Simulation summary

Within rev-vdW-DF2, ScSeBr [Pmmn] is found to have a volume of 26.6 Å3/atom. Within r²SCAN+rVV10, ZnInAlSe<sub>4</sub> [R3m] is found to have a formation enthalpy of -0.77 eV atom⁻¹. Within r²SCAN+rVV10, TlCdBr<sub>3</sub> [Pnma] is found to have a ρ of 6.28 g/cm^3, a ΔE vs. competing phases of -16 meV per atom and an E<sub>coh</sub> of 2.66 eV atom⁻¹. Within our DFT code (PBEsol), Si: silicon with 2 B and 1 N added, and 2 Si removed, in charge state −1, structure d6d95c is found to have an energy relative to the initial configuration of -0.54 eV. Si2O3Cl2 [P321] was studied in r²SCAN+rVV10, where its formation enthalpy equals -2.46 eV atom⁻¹. Within r2SCAN meta-GGA, EuRu<sub>2</sub>C<sub>2</sub> [Fddd] is found to have a calculated E<sub>gap</sub> of 0.00 eV. NiFe2As2Te4 [P21/c] was studied in r²SCAN+rVV10, where its volume equals 19.4 Å3/atom. K<sub>2</sub>BeZnP<sub>2</sub> [Pmmn] was studied in r²SCAN+rVV10, where its ρ equals 2.68 g/cm^3, its ΔE vs. competing phases equals 22 meV per atom and its E<sub>coh</sub> equals 2.99 eV atom⁻¹. Within HSE06 hybrid DFT, HgZn2F6 [P-31m] is found to have a calculated E<sub>gap</sub> of 4.07 eV. Within r²SCAN+rVV10, TiSiSe [P4/nmm] is found to have a ΔE vs. competing phases of -14 meV per atom and a density of states at the Fermi energy of 0.11 per eV per atom. Within r2SCAN meta-GGA, CsNbF6 [R-3] is found to have a ρ of 3.90 g/cm^3, a ΔE vs. competing phases of -39 meV per atom and an E<sub>coh</sub> of 4.95 eV atom⁻¹. Within VASP (PBEsol with hybrid band edges), beryllium-doped GaAs with a dopant concentration of 10^17.2 cm⁻³, annealed at 450 °C after growth at 575 °C, an anion share of 0.5 and a hydrogen partial pressure of 10^−1 bar (remark: in holes, at the solubility limit) is found to have a log10 doping limit (cm⁻³) of 19.48. 4H-GaN (thickness 30 µm, doping 2e15 cm⁻³) was studied in VASP (PBE), where its breakdown voltage (BV) equals 3860 V, its common logarithm of the tunnelling current at the onset of breakdown equals -1.03 A/cm², its E-field for an electron avalanche coefficient of 10⁴ cm⁻¹ equals 2.71 MV/cm and its minimum hole energy for impact ionisation equals 2.98 eV. LiInO<sub>2</sub> (lithium indate) [R-3m] was studied in r2SCAN meta-GGA, where its volume equals 10.9 Å3/atom. Within r²SCAN+rVV10, MgIBr(0001) [P-3m1] is found to have an ionization energy of 6.46 eV. Au(100)|MgO|MnO|MnO at −1.5% strain was studied in VASP (PBE+U), where its Φ equals 4.40 eV, its ordering energy equals -40.7 meV, its film stress equals -8.78 N/m and its ideal work of adhesion equals 1.45 J/m^2. Within r²SCAN+rVV10, MgHgGeS<sub>4</sub> [I-4] is found to have a formation enthalpy of -0.70 eV atom⁻¹. NaTl<sub>2</sub>ScF<sub>6</sub> [Fm-3m] was studied in r²SCAN+rVV10, where its volume equals 15.4 Å3/atom. Within r²SCAN+rVV10, Yb<sub>8</sub>Si<sub>11</sub> [Imm2] is found to have a net magnetization of 0.00 μ_B/atom. CrFeP2 [Pmn21] was studied in r2SCAN meta-GGA, where its volume equals 12.3 Å3/atom. Within DFT (PBE), the Si–CH<sub>2</sub>–Si dimer terminated by H (left) and Cl (right) is found to have a strain and crowding energy E<sub>strain</sub>+crowding of 0.31 eV per dimer and an ionization potential of 4.93 eV. CsNb<sub>2</sub>Se<sub>4</sub> [Pmm2] was studied in r2SCAN meta-GGA, where its largest atomic magnetic moment equals 0.35 μB, its magnetisation μ<sub>0M</sub> equals 0.00 T and its energy gain of the FM state over the most stable alternative spin configuration equals -16 meV per magnetic atom. Within r2SCAN meta-GGA, OsIr(101) [Pmma] is found to have a surface energy of 3.24 J/m^2. Within DFT (PBE), BaCaMg2Si2 [P4/nmm] is found to have a formation enthalpy of -0.40 eV atom⁻¹.